Simulation summary

According to r2SCAN+U, SrMnWO6 [P21/c] has a density of 6.26 g/cc and a decomposition energy ΔEd (compound minus competing phases) of 151 meV atom⁻¹.
According to DFT-r2SCAN, ZnIn2GeN4 [Pna21] has a density of 6.59 g/cc, a decomposition energy ΔEd (compound minus competing phases) of 34 meV atom⁻¹ and a cohesive energy of the solid of 3.85 eV/atom.